First-principles data

r2SCAN gives the (101) surface of ThOs2P2 (space group P4/nmm) a γ_surf of 1.75 J m-2. r2SCAN predicts that the (211) face of Mo3Ir intermetallic (space group No. 223) has a γ_surf of 2.96 J m-2. r2SCAN gives the (101) surface of Ti2CoAl2Si (space group Cmcm) a γ_surf of 1.98 J m-2. r2SCAN gives the (11-23) face of Ti3Mo2Ru2 intermetallic (space group No. 166) a γ_surf of 3.01 J m-2. r2SCAN+rVV10 predicts that the (114) face of Al2TeS2 (space group No. 109) (remark: perhaps lowered by a distortion) has a γ_surf of 0.84 J m-2. r2SCAN predicts that the (11-21) face of GeSi11C12 (space group No. 157) (remark: may be polar) has a γ_surf of 3.43 J m-2. r2SCAN gives the (001) face of PrB2C2 (space group No. 127) a γ_surf of 1.59 J m-2. r2SCAN predicts that the (100) face of RhNi7As7Se8S (space group No. 1) (NSP calculation) has a γ_surf of 0.44 J m-2.